Calculated properties

r²SCAN+rVV10 predicts that N on the O site (site 4 of 4) in triclinic Na4CoO4 (P-1) (on 1 of 16 sublattice sites) (remark: not the ground state) has an energy of substitution of 4.28 eV. HSE06 gives the orthorhombic SrFe2ZrO6(1 1 0) surface (Pmn21) (slab thickness = 8.8 Å) (remark: not the ground state; doubtful: the cells may be in different spin or electronic states, so their differences needn't come from the stated change) a valence band maximum below the vacuum level of 4.95 eV. r²SCAN predicts that a slab model of the (110) surface of MnAu2Zn (roughly 9 Å in thickness, outermost Au sites occupied by Ag) (remark: doubtful) has a spin polarization P close to the Fermi level of -7.44 %. GFN1-xTB (tight binding) predicts that tetragonal ordered Ge0.6Si0.4 (I-4m2) has a calculated largest energy gap near the Fermi level of 0.306 eV and a calculated occupied-unoccupied gap of 0.306 eV. Experiment gives Ge0.6Si0.4 (alloy, amorphous) an optical gap of 1.53 eV (film, hydrogenated (about 10 at.% H), E04 gap (absorption 10^4 cm-1), photothermal deflection spectroscopy). HSE06 gives the (110) surface of Ca3SnSe4 (P4/mmm) (8.8 Å film) a surface energy per unit area of 0.36 J m-2. PBEsol gives orthorhombic Ni8In3AuZn4 (Immm) a calculated E_gap of 0.00 eV. GAM predicts that triclinic Y2Sc2Ag7Hg (P1) (remark: doubtful: it includes the strain energy of another functional's geometry) has an alloy formation enthalpy from the C2/m parent compounds YScAg4 and YScHg4 of -7.977 meV atom⁻¹. r²SCAN predicts that Al on the Sn site (site 1 of 4) in tetragonal SrY2Sn9 (P4/mmm) (on 1 of 18 sublattice sites) (remark: doubtful: the k-mesh, or the interpolation on it, may be too coarse) has a lattice parameter along the a axis of 4.728 Å and a lattice parameter c of 14.13 Å.